Calculated properties

We ran PBEsol ΔSCF on r2SCAN+rVV10 geometries on a surface Ga atom (bonded to 3 As, and to N of the adsorbate; 0.2 Å below the adsorbate-free surface's top heavy atom) beside intact adsorbed HfCp(NMe2)3 on pristine GaAs (110) facet (coverage 0.74 per nm²) (remark: its lab check passed, but had no case like this) and found that its core-level Ga 2p3/2 binding-energy shift (relative to the substrate's own line) is -0.11 eV.

We ran PBEsol ΔSCF on r2SCAN+rVV10 geometries on a surface Ga atom (bonded to 3 O, and to Br of the adsorbate; 0.1 Å below the adsorbate-free surface's top heavy atom; Ga-O 1.76 to 1.87 Å, Ga-adsorbate Br 2.57 Å) beside reacted HBr (split into Br (on Ga) and H (on O)) on bare (010) β-Ga2O3 (coverage 0.73 per nm²) (remark: its lab check passed, but had no case like this; the surface is metastable, as it has a lower form; other products may be lower) and found that its core-level Ga 2p3/2 binding-energy shift (relative to the substrate's own line) is 0.18 eV.

When a surface Ga atom (bonded to 3 N, and to N of the adsorbate; 0.1 Å below the adsorbate-free surface's top heavy atom; one of 2 alike) beside intact adsorbed N2H4 on pristine GaN (10-10) facet (coverage 1.01 per nm²) is calculated with r2SCAN ΔSCF on r2SCAN+rVV10 geometries (remark: its lab check passed, but had no case like this), the core-level Ga 2p3/2 binding-energy shift (relative to the substrate's own line) is 0.41 eV, the initial-state part of the Ga 2p3/2 shift (relative to the substrate's own line) is 0.28 eV and the final-state (screening) part of the Ga 2p3/2 shift (relative to the substrate's own line) is 0.13 eV.